crystal, symmetry, case, functional, calculated band gap [eV]
AsFBr2, "Cm, no. 8", at the lattice parameters of AsFCl2, DD-RSH-CAM, 4.13